Simulation summary

VFeGa (I4mm), (110) surface, 14.1 Å film
functional: HSE06
density of states within about 0.2 eV of the Fermi level: 0.510 states/eV per atom

(101)-oriented MgSc3Au2 surface (No. 123), 13.0 Å slab
functional: r²SCAN+SOC
density of states within about 0.2 eV of the Fermi level: 0.862 states/eV per atom

ScHfCu (I4mm), (110) surface, 4.4 Å film
functional: PBEsol
density of states within about 0.2 eV of the Fermi level: 1.053 states/eV per atom

Sr2In2Al (No. 12)
functional: r2SCAN
density of states within about 0.2 eV of the Fermi level: 0.439 states/eV per atom

(110)-oriented Ti2Ru3Ni2Al3 surface (No. 99), 4.3 Å slab
functional: r²SCAN+rVV10
density of states within about 0.2 eV of the Fermi level: 0.694 states/eV per atom

(0001)-oriented Pt7Pd2 surface (No. 162), 6.8 Å slab
functional: r2SCAN
density of states within about 0.2 eV of the Fermi level: 2.274 states/eV per atom

(100)-oriented BaPd2Al surface (No. 59), 8.6 Å slab
functional: LDA
density of states within about 0.2 eV of the Fermi level: 0.459 states/eV per atom

SrCuNiP2 (No. 119)
functional: HSEsol
density of states within about 0.2 eV of the Fermi level: 0.235 states/eV per atom